Computed values

Q: What does r²SCAN give for a configurationally random alloy of Ba4Nb1.25Ta0.75O9 (#176)?
A: The E_f is -3.18 eV/atom.

Q: What does HSE06 give for Vac_W in orthorhombic Zn3WN4 (#31) (remark: further charges may be stable)?
A: The (+4/+2) level relative to the valence band maximum is 0.44 eV, the (+4/+2) level's depth below the conduction band minimum is 3.41 eV, the (+2/0) level relative to the valence band maximum is 1.78 eV, the (+2/0) level's depth below the conduction band minimum is 2.07 eV, the acceptor ionization energy (0/-1) is 2.68 eV and the (0/-1) level's depth below the conduction band minimum is 1.17 eV.

Q: What does r²SCAN give for Sc on Hf's site next to Si on Hf's site in monoclinic HfO2 (P21/c) (remark: some electrons of Sc_Hf–Si_Hf(-3) may be the host's own)?
A: The (-2/-3) level relative to the valence band maximum is 4.62 eV.

Q: What does r2SCAN with HSE06 band edges give for Vac_Mg in orthorhombic Mg2AsN3 (#36) (in equilibrium with the phases into which the crystal would decompose) (remark: further charges may be stable)?
A: The formation energy at the VBM for charge state 0 is 4.81 eV, the formation energy at the VBM for charge state -1 is 6.57 eV and the formation energy at the VBM for charge state -2 is 8.43 eV.

Task: estimate the r²SCAN result for a (1 0 0) slab of cubic BaRh2 (#227) (terminated by 2 Rh, with Ba beneath and, on the other side, Ba-terminated, with 2 Rh beneath).
Answer: averaged surface energy E_surf 1.06 J m⁻² and mean tensile surface stress averaged over in-plane directions 1.5 N/m

Q: What does r2SCAN with HSE06 band edges give for Cr_Zn in hexagonal Ca2CuZn2P3 (#194) (in the growth that favours it most) (remark: further charges may be stable)?
A: The formation energy ΔEf with the Fermi level at the center of the bandgap is 0.06 eV.

Task: estimate the HSE06 result for a (0 1 0) slab of monoclinic AgZnPO4 (#14) (ZnO2-terminated, with O beneath, from the bulk band edges).
Answer: IP 7.41 eV

Task: estimate the r²SCAN result for the Zr_In–Zr_In complex in bixbyite In2O3.
Answer: E_bind for Zr_In^{+1} + Zr_In^{+1} -> (Zr_In-Zr_In)^{+2} (energy released on pairing) -0.27 eV